First-principles data

Crystal, System, Theory, Remark, Standard deviation over sites of the formation energy (charge -1) [eV]
interstitial F in non-crystalline In-Ga oxide of metal ratio In:Ga = 3:1, "E_F − E_CBM = 0, Δμ = 0 with respect to ½F₂", DD-PBE0, a learned potential made the glass; not checked against measurements, 0.22